According to r2SCAN shifted to the HSE06 gap, NaCu(IO3)3 [P-1] has a static refractive index n(0) of 1.89, an optical dielectric constant of 3.58, a n at 589 nm of 1.93, a long-wavelength refractive-index anisotropy of 0.091, a Δn at 589 nm of 0.097 and an Abbe no. of 36.
According to r2SCAN+rVV10 shifted to the HSE06 gap, monoclinic Br₆LiNa₅ [C2/m, No. 12] has a static refractive index n(0) of 1.71, an optical dielectric constant of 2.92, a n at 589 nm of 1.74, a long-wavelength refractive-index anisotropy of 0.000, a Δn at 589 nm of 0.000 and an Abbe no. of 37.
At the r2SCAN+rVV10 shifted to the HSE06 gap level, triclinic Cl₂F₆O₂Sb [P-1, No. 2] shows a static refractive index n(0) of 1.72, an optical dielectric constant of 2.96, a n at 589 nm of 1.87, a long-wavelength refractive-index anisotropy of 0.458, a Δn at 589 nm of 0.716 and an E_onset (direct absorption, α = 1/μm) of 2.15 eV.
At the r2SCAN shifted to the HSE06 gap level, monoclinic Ba₂ClF₇Zn₂ [P2₁/m, No. 11] shows a static refractive index n(0) of 1.59, an optical dielectric constant of 2.54, a n at 589 nm of 1.61, a long-wavelength refractive-index anisotropy of 0.035, a Δn at 589 nm of 0.037 and an Abbe no. of 70.
According to r2SCAN+U shifted to the HSE06 gap, trigonal Ca₂F₉K₃V [P-3m1, No. 164] has a static refractive index n(0) of 1.44, an optical dielectric constant of 2.08, a n at 589 nm of 1.45, a long-wavelength refractive-index anisotropy of 0.001, a Δn at 589 nm of 0.001 and an Abbe no. of 80.
According to r2SCAN+rVV10 shifted to the HSE06 gap, orthorhombic Cs₂MgSe₂ [Ibam, No. 72] has a static refractive index n(0) of 1.97, an optical dielectric constant of 3.89, a n at 589 nm of 2.05, a long-wavelength refractive-index anisotropy of 0.031, a Δn at 589 nm of 0.039 and an Abbe no. of 17.
At the r2SCAN+rVV10 shifted to the HSE06 gap level, C6H8Cu2I2N2 [P-1] shows a static refractive index n(0) of 1.96, an optical dielectric constant of 3.83, a n at 589 nm of 2.02, a long-wavelength refractive-index anisotropy of 0.119, a Δn at 589 nm of 0.132 and an Abbe no. of 18.
At the r2SCAN+rVV10 shifted to the HSE06 gap level, NaUBr4 [C2/m] shows a static refractive index n(0) of 1.85, an optical dielectric constant of 3.43, a n at 589 nm of 2.05, a long-wavelength refractive-index anisotropy of 0.106, a Δn at 589 nm of 0.378 and an E_onset (direct absorption, α = 1/μm) of 2.03 eV.
According to r2SCAN+rVV10 shifted to the HSE06 gap, monoclinic C₁₄H₁₆N₂O₂S₄ [P2₁/c, No. 14] has a static refractive index n(0) of 1.96, an optical dielectric constant of 3.83, a n at 589 nm of 2.13, a long-wavelength refractive-index anisotropy of 0.333, a Δn at 589 nm of 0.576 and an Abbe no. of 4.0.
At the r2SCAN+U+rVV10 shifted to the HSE06 gap level, cubic potassium hexachloromanganate(II) [Im-3m, No. 229] shows a static refractive index n(0) of 1.57, an optical dielectric constant of 2.46, a n at 589 nm of 1.59, an Abbe no. of 45, an E_onset (direct absorption, α = 1/μm) of 6.07 eV and a calculated absorption onset energy minus bandgap of 1.17 eV. In experiments on K4MnCl6 (R-3c), the refractive index is 1.59 (at 589 nm).
At the r2SCAN+U shifted to the HSE06 gap level, monoclinic F₅SrTi [C2/c, No. 15] shows a static refractive index n(0) of 1.54, an optical dielectric constant of 2.36, a n at 589 nm of 1.55, a long-wavelength refractive-index anisotropy of 0.024, a Δn at 589 nm of 0.026 and an Abbe no. of 69.
According to r2SCAN+rVV10 shifted to the HSE06 gap, monoclinic C₄H₁₀Cl₂N₁₀Zn [C2/c, No. 15] has a static refractive index n(0) of 1.69, an optical dielectric constant of 2.85, a n at 589 nm of 1.71, a long-wavelength refractive-index anisotropy of 0.162, a Δn at 589 nm of 0.173 and an Abbe no. of 42.